Computed values

Formula, Case, Method, Remark, Result
"Si0.5Ge0.5(100)-p(2×2) (bare surface, buckled dimers)", "reaction Si2H6 → SiH3* + SiH3*, 1.22 nm² surface unit cell", rev-vdW-DF2//r²SCAN+rVV10, r2SCAN+rVV10 missed its lab check on barriers; a lower path may exist; one random arrangement of the alloy, Ea from the adsorbed state 0.76 eV; TS energy relative to separated reactants 0.24 eV
the reaction Ta(N(CH3)2)2(NH2)* → Ta(N(CH3)2)2* + NH2* on N-terminated ε-TaN(10-11), -, RPBE//rev-vdW-DF2, -, activation energy (Ea) relative to the adsorbed reactant state 0.66 eV
β-Si3N4, "Cr-on-Si substitution (CrSi), M_tot = 1 μ_B at q = +1, M_tot = 2 μ_B at q = 0", DFT (r2SCAN), "from an extrapolated curve; such barriers missed their lab check, and real ones can be far lower", "classical barrier to hole trapping by the defect in charge state 0, from configuration-coordinate curves 0.02 eV; Marcus barrier for valence-band hole capture by the 0 charge state 0.02 eV"
amorphous InGaO_x (In/Ga = 3/1), "In atom (neighbours O at 2.07, 2.07, 2.16, 2.29 and 2.29 Å; nearest metal Ga at 3.01 Å; 2.13 Å from the defect) at an O vacancy (charge +1; the missing O was bonded to 2 In and 1 Ga; nearest metals Ga at 1.8 Å, In at 2.1 Å, In at 2.7 Å, In at 2.9 Å and In at 3.7 Å)", DFT (r2SCAN), a learned potential made the glass; this form is never the stable one in HSE06, atomic s spin population ρs in the PAW sphere 0.011 electrons; on-site p spin magnetisation within the PAW radius 0.016 electrons; l = 2 spin population in the atom's PAW augmentation sphere 0.013 electrons